DFT results

Formula & Symmetry & Method & Volume [Å3/atom] \\
\hline
cubic W6PtCo & Pm-3 & DFT-PBEsol & 15.0 \\